First-principles data

| Crystal | Symmetry | Functional | DOS near EF (about ±0.2 eV) [states/eV per atom] | ⟨vF⟩ [10⁵ m/s] | ħω_p (directional average) [eV] | Orientationally averaged ρλ figure of merit [10⁻¹⁶ Ω m²] |
|---|---|---|---|---|---|---|
| BiInAg | Imm2 | DFT-PBEsol | 0.417 | 9.960 | 7.426 | 10.30 |